First-principles data

Calculations on a substitutional Ti impurity at the Zr site in HfZrIr4Zn2 (space group #123) (1 of 4 replaced) with HSE06 (remark: doubtful) yield a density of electronic states g(E) within roughly 0.4 eV on either side of the Fermi level of 0.089 states/eV per atom.
Calculations on the neutral H interstitial in La3Bi2Te (space group #71) (30-atom supercell) with HSE06 yield a density of electronic states g(E) within roughly 0.4 eV on either side of the Fermi level of 0.300 states/eV per atom.
With PBEsol, we obtain for MoPAs (space group #36) a V/N of 15.5 Å³/atom.
Calculations on a (100) slab of Ag8As (space group #139) (8.7 Å thin film) with r2SCAN+SOC yield a calculated electronic band gap of 0.00 eV.